Q: What does DD-PBE0 on HSE06 geometries give for the Hf_Y–F_O pair in cubic Y₂O₃ (charge -1, spin 1/2, on the Y site with 6 O at a mean 2.28 Å, about C1 symmetry, nucleus: Hf with 5 O at 2.05 to 2.43 Å, part of the defect, 3.96 Å from the atom with the most spin)?
A: The net spin within the atom's Voronoi cell is 0.003 electrons.

Task: estimate the ωB97M-V/SMD//B3LYP-D4 result for the first intermediate in the aqueous cleavage of the Ge-O bond of Ge(GeH3)(OH)2-OGeH3 (a cluster model of germanium's native oxide) by HF with H3O⁺ (3 further explicit waters, etchant at 1 mol/L, its parts already together, associative path; at this point: adduct).
Answer: Wiberg bond index of the Ge–O bond to the leaving group 0.35, charge of the central Ge in Knizia's intrinsic atomic orbital scheme 1.37 e, charge of the departing O atom in the intrinsic atomic orbital basis -0.79 e and Wiberg bond index (WBI) for the new Ge-F bond 0.48

Q: What does PW6B95-D3(BJ)//ωB97X-D3(BJ) give for the gas-phase oxidative addition CoCl2 + CH3OH → CoH(CH3O)Cl2 (remark: the same calculation in ωB97M-V missed its lab check on transition metals' reaction enthalpies; a species has a lower, rearranged form; a species is a high-lying doublet, not what would really form)?
A: The enthalpy of reaction at 298 K is 219.6 kJ/mol.

Task: estimate the DFT-PBEsol result for diffusion of In along the Σ11 (113)[11̄0] symmetric tilt GB in fcc Cu (remark: the same calculation in r2SCAN missed its lab check).
Answer: total activation energy for diffusion along [11̄0] 1.43 eV, total activation energy for diffusion along [332̄] 1.80 eV, minimum activation energy over directions, referenced to bulk diffusion -0.36 eV and Qgb − Qv + E_seg (minimum over directions, E_seg < 0 for segregation) -0.75 eV